{"compound": "bare 4H-SiC(11-20)", "system": "recoil ejection of C from the surface, T = 0 K, cell area A = 1.07 nm², E_recoil = 10.97 eV, outward and ⊥ surface, outermost C bound to 3 substrate Si atoms, single trajectory", "method": "r²SCAN molecular dynamics", "net upward shift of the carbon atom 4.13 fs into the trajectory [Å]": 0.54, "net upward shift of the carbon atom 8.68 fs into the trajectory [Å]": 1.07, "net upward shift of the carbon atom 13.15 fs into the trajectory [Å]": 1.51, "net upward shift of the carbon atom 19.85 fs into the trajectory [Å]": 2.02, "net upward shift of the carbon atom 27.96 fs into the trajectory [Å]": 2.51, "net upward shift of the carbon atom 39.42 fs into the trajectory [Å]": 3.02}